harmonic transition-state theory on RPBE//rev-vdW-DF2 gives SiH₃OC(CH₃)(CHC(CH₃)(O))(ads) → SiH₂OC(CH₃)(CHC(CH₃)(O))(ads) + H(ads) on Ir(111) (remark: a lower, chelated state may have been missed; the barrier may be far too high, as the path may not begin at the reactant's lowest pose; it probably has a faster way to split; no saddle was found on the path; further bonds break past the saddle; the reactant is unbound in this method, so this means little) a base-10 logarithm of the forward reaction rate constant in s⁻¹ at 200 °C of 13.0, a base-10 logarithm of the forward reaction rate constant in s⁻¹ at 300 °C of 13.1 and a base-10 logarithm of the forward reaction rate constant in s⁻¹ at 400 °C of 13.1.
r2SCAN+rVV10 predicts that the reaction HfCl4 → HfCl3* + Cl* (dissociative adsorption) on bare InP(110) (1.47 nm² cell) has a ZPE shift of the forward reaction barrier, from the adsorbed state of 0.00 eV, a ZPE(TS) − ZPE(separated reactants) of 0.01 eV, a ZPE(adsorbed state before reaction) − ZPE(separated reactants) of 0.02 eV and a zero-point energy correction to the reaction energy from the separated reactants to the product of 0.02 eV.